Formula  Space group  Method  Cell length a [Å]  b [Å]  Cell parameter along the c axis [Å]
Cd2P2O7  P-1  r²SCAN  6.623  6.653  6.799